According to HSE06@PBE, a GaN(11-20) slab [R-3m] (9.4 Å thin film) has an IP of 4.86 eV. When GaN (P63mc) is measured, the ionisation energy is 7.5 eV (p-type; sum of electron affinity and band gap). At the RPBE level, a (110) film of CdTe (thickness ≈ 14 Å, Se substituted for the outermost Te) shows an IP of 5.26 eV. According to PBE, the (100) surface of CdMnTe2 [Pmn21] (4.6 Å film) (remark: not the ground state) has an IP of 5.01 eV. According to HSE06, a HgZnSeTe(11-20) slab [R3m] (6.6 Å thin film) has an IP of 5.81 eV. According to PBEsol, a Ba2PCl(11-20) slab [R-3m] (4.6 Å thin film) has an IP of 2.94 eV. At the HSEsol level, a B1 LiCl(001) slab (5.1 Å thin film) shows an IP of 8.12 eV. At the r2SCAN level, a Pb2SSe(11-20) slab [P3m1] (7.6 Å thin film) shows an IP of 4.73 eV. According to PBE, a (100) film of Ga2PAs (approximately 8 Å in thickness, {11-20}-oriented in the parent hexagonal frame, antimony in place of the outermost arsenic) has an IP of 5.15 eV.